[r²SCAN] hydroxylated monoclinic HfO₂(1̄11) surface carrying 2.3 terminal and 2.3 bridging OH per nm², modified by F substitution of OH at 4.6 per nm², recoil ejection of Hf from the surface, kick along the outward normal to the Hf atom, which has 5 Hf-O and 2 Hf-F bonds to the surface and lies 1.19 Å below the highest atom, 1.31 nm² cell at 0 K (remark: not checked against measurements): frozen-atom removal energy (to take neutral Hf far away with every atom frozen) = 25.67 eV